Computed values

Task: estimate the HSE06+D3(BJ) result for HfNBr (Pmmn).
Answer: maximum zone-centre phonon frequency ω_max of the modelled cell 814.6 cm^-1

Task: estimate the DFT-r2SCAN result for monoclinic La5ScO9 (lanthanum scandium oxide) (Cm).
Answer: maximum zone-centre phonon frequency ω_max of the modelled cell 609.8 cm^-1

Q: What does DFT-r2SCAN give for cubic TiMnIrSn intermetallic (F-43m)?
A: The maximum zone-centre phonon frequency ω_max of the modelled cell is 282.8 cm^-1.

Q: What does DFT-PBEsol give for ZnCdSe2 (P3m1) (1 + 1 superlattice)?
A: The maximum zone-centre phonon frequency ω_max of the modelled cell is 209.1 cm^-1.